With DFT-HSE06, we obtain for an N dangling bond (backed by three Ga) near the interface of HfO2 on GaN(0001) (1.2 Å into the GaN from interface 2, the N face, (000-1), of GaN against HfO2) (remark: one site in one model; shallow levels aren't counted) a lowest-energy charge state with the Fermi level at the GaN valence band edge of 0.00 e and a most stable defect charge when the Fermi energy is at the bottom of the GaN conduction band of -1 e.
With RPBE, we obtain for a B atom occupying a C lattice site (BC) in rock-salt titanium monocarbide (remark: not checked against measurements) a V_rel of 2.4 Å^3, a biaxial strain coefficient of the formation energy, (001) plane, tensile strain positive of -55 meV/% and a formation energy change per unit tensile strain under [100] uniaxial stress of -22 meV/%.
Calculations on Ta(CO)(ads) on TaSi2(10-12) with Si termination with rev-vdW-DF2 (remark: this method missed its lab check; the surface itself rearranges) yield an energy of formation from Ta(s), CH4(g), H2O(g) and H2(g) of 1.28 eV.
Calculations on the cleavage of the Sn–O bond by H3PO4 in water for the Sn(OH)3-OSn(OH)3 cluster model of SnO2 (3 additional explicit water molecules, 1 M etchant, pathway in which the metal first binds the incoming group) with ωB97M-V/C-PCM//B3LYP-D4 (remark: this method missed its lab check; includes the metal's uptake of water; the metal may hold too few waters; forms with a further bridge, which can be much lower, were left out) yield a G(reactant complex) − G(separated reactants) at 25 °C of -41.3 kJ/mol, a Gibbs energy of activation for TS1 measured from the separated reactants (Sn-O formation and H transfer, 25 °C) of -33.0 kJ/mol, a ΔG for forming the first intermediate, with the bond unbroken and a new non-water ligand on the metal, from the separate reactants at 25 °C of -41.3 kJ/mol, a ΔG of the second intermediate vs. separated reactants (bond intact, new ligand other than H2O on the metal, 25 °C) of -99.1 kJ/mol and a Gibbs free energy change from the separated reactants to the product complex at 25 °C of -36.7 kJ/mol.